Simulation summary

Calculations on NbSn22GdO48 (Cmm2, orthorhombic) with r2SCAN meta-GGA yield a theoretical density of 6.85 g/cc, a ΔE vs. competing phases of 23 meV/atom and an E_coh of 5.01 eV atom⁻¹.

Calculations on Mo7Ba24SeO48 (P-1, triclinic) with r2SCANh yield a cell volume per atom of 16.6 A^3/atom.

With r2SCAN+rVV10, we obtain for Sn4InCo3Cs (P6/mmm, hexagonal) a theoretical density of 6.48 g/cc, a ΔE vs. competing phases of 108 meV/atom, an E_coh of 3.65 eV atom⁻¹ and an electronic density of states at the Fermi level N(EF) of 0.57 per eV per atom.

With r2SCAN+rVV10, we obtain for Bi2SCl4 (P21/m, monoclinic) a cell volume per atom of 25.3 A^3/atom.

With r2SCAN meta-GGA, we obtain for V16Cr4AsTe15 (Pm, monoclinic) a cell volume per atom of 21.7 A^3/atom.

Calculations on Pr3RhTe4 (Cc) with r2SCAN+rVV10 yield a formation energy per atom of -1.59 eV atom⁻¹.

With r2SCAN meta-GGA, we obtain for Nb2Se (C2/m, monoclinic) a theoretical density of 7.01 g/cc, a ΔE vs. competing phases of 8 meV/atom, an E_coh of 5.74 eV atom⁻¹ and an electronic density of states at the Fermi level N(EF) of 0.56 per eV per atom.

With r2SCAN+rVV10, we obtain for ErBiS3 (Pnma) a cell volume per atom of 22.6 A^3/atom.